Computed values

At the transition-state theory on HSE06-D3(BJ)//r2SCAN+rVV10 level, MoCl5 adsorbed on a full inhibitor layer of bis(dimethylamino)dimethylsilane (bound by SiMe2(NMe2)2 + H* → SiC4H12N* + C2H7N; 1.8 per nm²), less one molecule per cell, on amorphous Al2O3 with 7.2 OH per nm² (1.11 nm² cell, gas at 10 Pa) (remark: not checked against measurements; one patch of a glass that a learned potential made; the slab has a lower form; with estimated vibrations) shows a log10 of the equilibrium fractional coverage by the intact molecule, ignoring reactions (400 °C) of -0.5.

At the transition-state theory on r2SCAN+rVV10 level, tetrakis(dimethylamido)hafnium adsorbed on a full inhibitor layer of (dimethylamino)trimethylsilane (bound by SiMe3(NMe2) + H* → SiC3H9* + C2H7N; 2.7 per nm²), less one molecule per cell, on a-WO₃ surface (4.1 OH nm⁻²) representing the native oxide of tungsten (1.46 nm² periodic slab, gas held at 10 Pa) (remark: not checked against measurements; one patch of a glass that a learned potential made; with estimated vibrations) shows a log10 of the equilibrium fractional coverage by the intact molecule, ignoring reactions (250 °C) of -8.7.

According to transition-state theory on optB88-vdW//r2SCAN+rVV10, tricarbonyl(cycloheptatriene)molybdenum adsorbed on a full inhibitor layer of aniline (bound by aniline → C6H6N* + ½ H2; 2.6 per nm²) on clean molybdenum (110) surface (1.54 nm² periodic slab, gas held at 10 Pa) (remark: not checked against measurements; its electronic state is in doubt; with estimated vibrations) has a log10 of the equilibrium fractional coverage by the intact molecule, ignoring reactions (250 °C) of -7.0.

At the transition-state theory on ωB97M-V//r2SCAN+rVV10 level, tricarbonyl(2,3-dimethylbutadiene)ruthenium adsorbed on a full inhibitor layer of (dimethylamino)trimethylsilane (bound by SiMe3(NMe2) + H* → SiC3H9* + C2H7N; 0.7 per nm²) on methylated a-SiO₂ (SiOCH model) with 2.8 Si-CH₃ and 1.4 OH per nm² (1.45 nm² periodic slab, gas held at 10 Pa) (remark: not checked against measurements; one patch of a glass that a learned potential made; the slab may have a lower form; with estimated vibrations) shows a log10 of the equilibrium fractional coverage by the intact molecule, ignoring reactions (250 °C) of -8.9.

According to transition-state theory on HSE06-D3(BJ)//r2SCAN+rVV10, MoO2Br2 adsorbed on a full inhibitor layer of acetylacetone (enol) (bound by Hacac + NH2* → C5H7O2* + NH3; 3.4 per nm²), less one molecule per cell, on amorphous Si3N4 with 4.3 NH2 and 4.3 NH per nm² (1.16 nm² cell, gas at 10 Pa) (remark: not checked against measurements; one patch of a glass that a learned potential made; the slab has a lower form; with estimated vibrations) has a log10 of the equilibrium fractional coverage by the intact molecule, ignoring reactions (400 °C) of -6.1.

At the transition-state theory on rev-vdW-DF2//r2SCAN+rVV10 level, tris(dimethylamino)silane adsorbed on a full inhibitor layer of (dimethylamino)trimethylsilane (bound by SiMe3(NMe2) → SiC5H14N* + ½ H2; 2.0 per nm²) on clean tungsten (110) surface (1.48 nm² periodic slab, gas held at 10 Pa) (remark: not checked against measurements; with estimated vibrations) shows a log10 of the equilibrium fractional coverage by the intact molecule, ignoring reactions (250 °C) of -9.6.

According to transition-state theory on r2SCAN+rVV10, HfCl4 adsorbed on clean copper (100) surface (1.01 nm² periodic slab, gas held at 10 Pa) has a log10 of the equilibrium fractional coverage by the intact molecule, ignoring reactions (250 °C) of 0.0.

At the transition-state theory on optB88-vdW//r2SCAN+rVV10 level, tricarbonyl(2,3-dimethylbutadiene)ruthenium adsorbed on a full inhibitor layer of 3-hexyne (bound by hexyne → C6H9* + ½ H2; 3.2 per nm²), less one molecule per cell, on clean ruthenium (0001) surface (1.57 nm² periodic slab, gas held at 10 Pa) (remark: not checked against measurements; the adsorbed precursor has a lower state, perhaps behind a barrier; with estimated vibrations) shows a log10 of the equilibrium fractional coverage by the intact molecule, ignoring reactions (250 °C) of -8.9.

At the transition-state theory on optB88-vdW//r2SCAN+rVV10 level, aniline adsorbed on fluorine-terminated TiN(111) with fluorine on every site that the next nitrogen layer would occupy (0.93 nm² periodic slab, gas held at 10 Pa) (remark: not checked against measurements) shows a log10 of the equilibrium fractional coverage by the intact molecule, ignoring reactions (250 °C) of -7.0.

According to transition-state theory on r2SCAN+rVV10, acetic acid adsorbed on Si(100)-(2×1), with one H on each dimer atom (1.18 nm² cell, gas at 10 Pa) (remark: not checked against measurements) has a log10 of the equilibrium fractional coverage by the intact molecule, ignoring reactions (250 °C) of -8.9.

At the transition-state theory on r2SCAN+rVV10 level, bis(cyclopentadienyl)dimethylhafnium adsorbed on native oxide of molybdenum, modeled as amorphous MoO₃ with 4.1 OH per nm² (1.46 nm² periodic slab, gas held at 10 Pa) (remark: not checked against measurements; one patch of a glass that a learned potential made) shows a log10 of the equilibrium fractional coverage by the intact molecule, ignoring reactions (250 °C) of -6.4.

According to transition-state theory on r2SCAN+rVV10, tricarbonyl(trimethylenemethane)ruthenium adsorbed on a full inhibitor layer of butylphosphonic acid (bound by BuPO3H2 + OH* → PC4H10O3* + H2O; 4.5 per nm²) on hydroxylated ZrO₂(1̄11) in the monoclinic phase, with 4.5 bridging OH/nm² (1.33 nm² periodic slab, gas held at 10 Pa) (remark: not checked against measurements; the reference layer relaxed to a lower form; with estimated vibrations) has a log10 of the equilibrium fractional coverage by the intact molecule, ignoring reactions (250 °C) of -8.6.

At the transition-state theory on HSE06-D3(BJ)//r2SCAN+rVV10 level, aniline adsorbed on OH-covered m-HfO₂(1̄11) (terminal hydroxyls: 2.3 nm⁻², bridging hydroxyls: 2.3 nm⁻²) (1.31 nm² periodic slab, gas held at 10 Pa) (remark: not checked against measurements) shows a log10 of the equilibrium fractional coverage by the intact molecule, ignoring reactions (250 °C) of 0.0.

According to transition-state theory on r2SCAN+rVV10, isopropoxodimethylaluminium adsorbed on Cu₂O(100) with 5.6 bridging OH/nm² (model of native copper oxide) (1.43 nm² periodic slab, gas held at 10 Pa) (remark: not checked against measurements; includes a rearrangement of the surface) has a log10 of the equilibrium fractional coverage by the intact molecule, ignoring reactions (250 °C) of 0.0.

At the transition-state theory on optB88-vdW//r2SCAN+rVV10 level, trimethoxy(propyl)silane adsorbed on clean platinum (111) surface (1.07 nm² periodic slab, gas held at 10 Pa) (remark: not checked against measurements; its electronic state is in doubt) shows a log10 of the equilibrium fractional coverage by the intact molecule, ignoring reactions (250 °C) of -3.8.

According to transition-state theory on r2SCAN+rVV10, tetrakis(dimethylamido)titanium adsorbed on a full inhibitor layer of acetic acid (bound by AcOH + OH* → C2H3O2* + H2O; 4.1 per nm²), less one molecule per cell, on a-TiO₂ (4.1 OH/nm²) (1.46 nm² periodic slab, gas held at 10 Pa) (remark: not checked against measurements; one patch of a glass that a learned potential made; with estimated vibrations) has a log10 of the equilibrium fractional coverage by the intact molecule, ignoring reactions (250 °C) of -7.9.